DFT results

In2TlCsCl4 [#10]
functional: SevenNet-0 (machine-learned potential)
enthalpy of formation: -1.22 eV atom⁻¹

AgCsS [#194]
functional: HSE06
enthalpy of formation: -0.72 eV atom⁻¹

InGaAl4N4P2 [Cm]
functional: MS2
remark: doubtful: it includes the strain energy of another functional's geometry
enthalpy of formation: -0.59 eV atom⁻¹

HfPd2Al [P63/mmc]
functional: LAK
enthalpy of formation: -0.71 eV atom⁻¹

SnNiRuSc [#216]
functional: HSE06
enthalpy of formation: -0.59 eV atom⁻¹

CaGeF6 [#225]
functional: r2SCAN
enthalpy of formation: -3.30 eV atom⁻¹

AlGaO2Cl2 [Pmm2]
functional: r2SCAN+D3(BJ)
enthalpy of formation: -2.21 eV atom⁻¹

TaNb3B4 [Cm]
functional: HSE06
enthalpy of formation: -0.94 eV atom⁻¹

AlMg3 [#221]
functional: MS0
enthalpy of formation: 0.02 eV atom⁻¹

Ti3Nb3Au2 [R32]
functional: HSE06
remark: doubtful: it includes the strain energy of another functional's geometry
enthalpy of formation: -0.28 eV atom⁻¹

Mg3CdF8 [Immm]
functional: PET-MAD-S 1.6 (machine-learned potential)
enthalpy of formation: -3.49 eV atom⁻¹

IrCoTi2La [#63]
functional: PBEsol
enthalpy of formation: -0.50 eV atom⁻¹

PtSrSb [#187]
functional: HSE06
remark: doubtful: it includes the strain energy of another functional's geometry
enthalpy of formation: -1.06 eV atom⁻¹

Hg5Mg3S6Se2 [#156]
functional: SG4
enthalpy of formation: -0.55 eV atom⁻¹

TiRbFrCl6 [#216]
functional: PBEsol
enthalpy of formation: -1.89 eV atom⁻¹

PdSe2Br2Cl4 [#2]
functional: LDA
remark: doubtful: it includes the strain energy of another functional's geometry
enthalpy of formation: -0.50 eV atom⁻¹